crystal & case & method & result \\
\hline
Ti in place of one Si atom in the top plane of the Ni/Si-terminated NiSi(111) surface & axes b < a < c & rev-vdW-DF2 & signed vertical distance of Ti above the clean slab's top atoms 0.02 Å; shift of Ti from its lattice site 0.37 Å; Ti–Ni nearest-neighbour distance 2.35 Å; Ti–Si nearest-neighbour distance 2.63 Å; Bader charge on Ti 1.21 e; maximum displacement of the host atoms 0.48 Å \\
one Ti-for-Si substitution 1.9 Å deep in PtSi(011) with Si termination & crystal axes b, a, c in order of increasing length & rev-vdW-DF2 & signed vertical distance of Ti above the clean slab's top atoms -2.01 Å; shift of Ti from its lattice site 0.23 Å; Ti–Pt nearest-neighbour distance 2.51 Å; Ti–Si nearest-neighbour distance 2.82 Å; Bader charge on Ti 1.45 e; maximum displacement of the host atoms 0.26 Å \\
Ti in place of one Si atom in the top plane of the Ru/Si-terminated CsCl-type RuSi(110) surface & - & rev-vdW-DF2 & signed vertical distance of Ti above the clean slab's top atoms 0.04 Å; shift of Ti from its lattice site 0.04 Å; Ti–Ru nearest-neighbour distance 2.63 Å; Ti–Si nearest-neighbour distance 2.83 Å; Bader charge on Ti 1.28 e; maximum displacement of the host atoms 0.13 Å \\
single Ti-for-Si substitution 4.5 Å deep in the Mo/Si-terminated (110) slab of tetragonal MoSi$_2$ & - & rev-vdW-DF2 & signed vertical distance of Ti above the clean slab's top atoms -4.49 Å; shift of Ti from its lattice site 0.06 Å; Ti–Si nearest-neighbour distance 2.62 Å; Ti–Mo nearest-neighbour distance 2.62 Å; Bader charge on Ti 1.15 e; maximum displacement of the host atoms 0.07 Å \\
single Ti-for-Si substitution in the terminating Co/Si plane of CoSi$_2$(110) & - & rev-vdW-DF2 & signed vertical distance of Ti above the clean slab's top atoms 0.15 Å; shift of Ti from its lattice site 0.19 Å; Ti–Co nearest-neighbour distance 2.35 Å; Ti–Si nearest-neighbour distance 2.66 Å; Bader charge on Ti 1.19 e; maximum displacement of the host atoms 0.10 Å \\